First-principles data

formula & case & method & remark & binding energy offset of the magnesium 2p3/2 photoemission peak from the substrate's own peak [eV] & initial-state contribution to the Mg 2p3/2 core-level shift relative to the substrate peak [eV] & final-state relaxation term in BE(Mg 2p3/2) − BE(substrate Mg 2p3/2) [eV] \\
\hline
bare MgO(100) & surface Mg atom (bonded to 5 O, and to O of the adsorbate; 0.1 Å above the adsorbate-free surface's top heavy atom) beside intact adsorbed hexafluoroacetylacetone (enol), coverage 0.71 per nm² & r2SCAN ΔSCF on r2SCAN+rVV10 geometries & its lab check passed, but had no case like this; at best metastable, as a reacted form is lower; a bond of the surface opens & 0.62 & 0.41 & 0.21 \\